{"compound": "Na₂Rb", "space_group": "Fd-3m", "method": "DFT-r2SCAN", "shear modulus of elasticity [GPa]": 3, "Young's modulus [GPa]": 7}
{"compound": "As₃Ir₄Se₅", "space_group": "R3", "method": "r2SCAN+rVV10", "formation energy [eV atom⁻¹]": -0.5}
{"compound": "Hf₂N₈Sr₃Ta₂", "space_group": "C2/m", "method": "DFT-r2SCAN", "mass density [g cm⁻³]": 8.46, "formation energy with respect to competing phases [meV per atom]": 71, "energy of cohesion [eV atom⁻¹]": 6.27}
{"compound": "monoclinic Cu₆Sn₅", "system": "(1 1 -1) surface", "method": "RPBE", "workfunction [eV]": 4.1}
{"compound": "TiCdAl2As4", "space_group": "I-4", "method": "DFT-r2SCAN", "formation energy [eV atom⁻¹]": -0.5}
{"compound": "Co₃Fe₅", "space_group": "Im-3m", "method": "DFT-r2SCAN", "computed band-gap energy [eV]": 0.0}
{"compound": "AlOsRu₆Ti₆", "space_group": "R-3", "system": "(8-3-52) surface", "method": "DFT-r2SCAN", "workfunction [eV]": 3.9}
{"compound": "AlCaSbTe", "space_group": "P6₃mc", "system": "(10-10) surface", "method": "r2SCAN+rVV10", "remark": "may be polar", "E_surf [J m⁻²]": 0.8}
{"compound": "AlBiBr₂I₄", "space_group": "P-1", "method": "DFT-HSE06", "computed minimum direct band gap [eV]": 3.25, "computed E_g (with SOC) [eV]": 2.12}
{"compound": "Hf3B2Te", "space_group": "P63/mmc", "method": "DFT-r2SCAN", "bulk modulus B [GPa]": 141}
{"compound": "CoN", "space_group": "F-43m", "system": "(110) surface, slab: large", "method": "DFT-r2SCAN", "r²SCAN adsorption energy of F [eV]": -0.13}
{"compound": "B₂C₂Pr", "space_group": "P4/mbm", "method": "DFT-r2SCAN", "shear modulus of elasticity [GPa]": 126, "Young's modulus [GPa]": 306}
{"compound": "NO₂TaTi₂", "space_group": "Pm", "method": "DFT-r2SCAN", "cell volume per atom [Å3/atom]": 11}
{"compound": "Ca₃MgO₄", "space_group": "Cmmm", "system": "(2 0 1) surface", "method": "DFT-r2SCAN", "VBM depth below vacuum [eV]": 4.3}
{"compound": "MnAl2O5", "space_group": "Cmcm", "method": "DFT-r2SCAN", "shear modulus of elasticity [GPa]": 121, "Young's modulus [GPa]": 304}
{"compound": "Na2ThBr4Cl2", "space_group": "P42/mnm", "method": "DFT-HSE06", "computed band-gap energy [eV]": 5.3}
{"compound": "WO₃ (tungsten(VI) oxide)", "space_group": "P6/m", "method": "r2SCAN+U", "formation energy [eV atom⁻¹]": -2.2, "experiment": "WO3 (P21/c): formation enthalpy = -201.45 kcal/mol (298 K, yellow form)"}
{"compound": "CdMg₂Te₄Zn", "space_group": "P-42m", "system": "neutral Te vacancy (VTe), Te-rich", "method": "r2SCAN+rVV10", "formation energy [eV]": 3.1}
{"compound": "Ga₂HgMg₃Pt₆", "space_group": "P4/mmm", "method": "DFT-r2SCAN", "bulk modulus B [GPa]": 165}
{"compound": "N₂₁Y₁₇Zr₂", "space_group": "I4/mmm", "method": "DFT-r2SCAN", "cell volume per atom [Å3/atom]": 14}
{"compound": "Al₂MnN₄Sn", "space_group": "I-4", "method": "DFT-r2SCAN", "mass density [g cm⁻³]": 4.87, "formation energy with respect to competing phases [meV per atom]": 102, "energy of cohesion [eV atom⁻¹]": 4.97}
{"compound": "Ag₃MnNi₂", "space_group": "Fd-3m", "method": "DFT-r2SCAN", "magnetic moment [μ_B/atom]": 0.7}
{"compound": "Ge₂MnO₆", "space_group": "P4₂/mnm", "method": "r2SCAN+U", "cell volume per atom [Å3/atom]": 9}
{"compound": "InGa3N4", "space_group": "P-43m", "method": "DFT-r2SCAN", "average electron effective mass [m_0]": 0.14}